Calculated properties

RPBE predicts that F diffusion along the Σ9 (114)[1-10] symmetric tilt grain boundary in fcc Ir (remark: the same calculation in r2SCAN missed its lab check) has a F_Ir–V_Ir pair migration barrier along [1-10] of 1.52 eV, a F_Ir–V_Ir pair migration barrier along [22-1] of 2.84 eV, a F interstitial migration barrier along [1-10] of 0.24 eV and a F interstitial migration barrier along [22-1] of 2.80 eV.